DFT results

Crystal	Symmetry	Case	Method	Result
HfO2	Pca21	N on O's site, on the 4a site with 3 Hf + 1 O neighbours at a mean 2.21 Å	DD-RSH-CAM	minimum N–O interatomic distance in charge state +5 1.24 Å; magnitude of the N displacement from its lattice site for defect charge +5 1.87 Å; minimum N–O interatomic distance in charge state +4 1.30 Å; magnitude of the N displacement from its lattice site for defect charge +4 1.58 Å; minimum N–O interatomic distance in charge state +3 1.42 Å; magnitude of the N displacement from its lattice site for defect charge +3 1.45 Å
cubic Y₂O₃	No. 206	N_O	HSE	minimum N–O interatomic distance in charge state +3 1.26 Å; magnitude of the N displacement from its lattice site for defect charge +3 1.10 Å; minimum N–O interatomic distance in charge state +2 1.38 Å; magnitude of the N displacement from its lattice site for defect charge +2 0.95 Å; minimum N–Y interatomic distance in charge state 0 2.29 Å; magnitude of the N displacement from its lattice site for defect charge 0 0.09 Å
monoclinic ZrO2	P21/c	N on O's site, on the 4e site with 3 Zr + 1 O neighbours at a mean 2.21 Å	HSE	minimum N–O interatomic distance in charge state +5 1.25 Å; magnitude of the N displacement from its lattice site for defect charge +5 1.19 Å; minimum N–O interatomic distance in charge state +4 1.32 Å; magnitude of the N displacement from its lattice site for defect charge +4 1.06 Å; minimum N–O interatomic distance in charge state +3 1.43 Å; magnitude of the N displacement from its lattice site for defect charge +3 0.90 Å
lead zirconium titanium oxide Pb₂ZrTiO₆	No. 160	N_O, Wyckoff site 9b, coordinated by 1 Zr, 1 Ti and 1 Pb at an average distance of 2.19 Å	r²SCAN	minimum N–O interatomic distance in charge state +5 1.30 Å; magnitude of the N displacement from its lattice site for defect charge +5 2.16 Å; minimum N–O interatomic distance in charge state +4 1.37 Å; magnitude of the N displacement from its lattice site for defect charge +4 1.84 Å; minimum N–Ti interatomic distance in charge state -1 1.93 Å; magnitude of the N displacement from its lattice site for defect charge -1 0.05 Å